We ran TM on B20 PtAl and found that its density of electronic states g(E) within roughly 0.4 eV on either side of the Fermi level is 0.238 states/eV per atom.
When Fe<sub>3</sub>GaPb<sub>2</sub> in P6/mmm is calculated with PBEsol, the density of electronic states g(E) within roughly 0.4 eV on either side of the Fermi level is 0.590 states/eV per atom, the Hill-averaged shear modulus G<sub>H</sub> is 46.98 GPa, the Hill Young's modulus E<sub>H</sub> is 123.0 GPa, the C<sub>11</sub> is 192.1 GPa, the C<sub>12</sub> is 104.8 GPa and the C<sub>13</sub> is 45.86 GPa.
When In3Ga3As2Bi4 in Pmm2 (on the lattice of In3Ga3As2Sb4) is calculated with PBEsol, the density of electronic states g(E) within roughly 0.4 eV on either side of the Fermi level is 0.117 states/eV per atom.
We ran HSE06 on Co<sub>2</sub>RhNi<sub>3</sub>Zn<sub>6</sub> in Immm and found that its density of electronic states g(E) within roughly 0.4 eV on either side of the Fermi level is 0.335 states/eV per atom and its formation energy referenced to the Fm-3m phases of RhNiZn<sub>2</sub> and CoNiZn<sub>2</sub> is 8.144 meV/atom.
When NbSn<sub>3</sub>S<sub>2</sub>Se<sub>6</sub> in P3m1 (on the lattice of NbMo3S2Se6) is calculated with r²SCAN+D3(BJ)+SOC, the density of electronic states g(E) within roughly 0.4 eV on either side of the Fermi level is 0.492 states/eV per atom.
When Ba<sub>2</sub>SrAu<sub>3</sub>O<sub>6</sub> in C2/m is calculated with HSE03 (remark: doubtful: the run may have ended in a false, metastable or unconverged electronic or spin state), the density of electronic states g(E) within roughly 0.4 eV on either side of the Fermi level is 0.859 states/eV per atom and the formation energy referenced to the R-3m phases of BaAuO<sub>2</sub> and SrAuO<sub>2</sub> is -0.651 meV/atom.
When Pd3Al in P4/mbm is calculated with LDA, the density of electronic states g(E) within roughly 0.4 eV on either side of the Fermi level is 0.637 states/eV per atom.
When HfTiSe<sub>4</sub> in Pmn2<sub>1</sub> (on the lattice of HfTiS4) is calculated with GAM, the density of electronic states g(E) within roughly 0.4 eV on either side of the Fermi level is 0.354 states/eV per atom.